PBE gives ClFe₂P in P4mm a N(E) within ~0.2 eV of E_F of 0.630 states/eV per atom, a mean Fermi speed of 2.559 10⁵ m/s, a spin polarization P close to the Fermi level of -23.92 % and a largest single-site spin moment (m_max) of 2.067 Bohr magnetons. LDA predicts that C₃Ge₃Si₄Sn₂ in Pmm2 has a N(E) within ~0.4 eV of E_F of 0.063 states/eV per atom. optB88-vdW predicts that Ga2TeSe in P63mc has a harmonic mean of the directional hole effective masses of 0.151 m₀. LDA gives the (010) facet of Ga₂Ge₂ScZr in Amm2 (7.7 Å thick) (remark: doubtful: it includes the strain energy of another functional's geometry) a surface energy per unit area of 1.52 J/m2.